Calculated properties

formula, system, theory, remark, "E_TS(covered) − E_TS(clean), both relative to the gas phase [eV]"
"CCCHCCC(ads) → CCHCC(ads) + C2(ads) on IrAl(110) (Al/Ir termination, Al precoverage 15.6 nm⁻²)", 1.02 nm² cell, rev-vdW-DF2, "this method missed its lab check on clean surfaces' barriers; the barrier may be too high, as the path starts above the reactants' lowest state", 0.59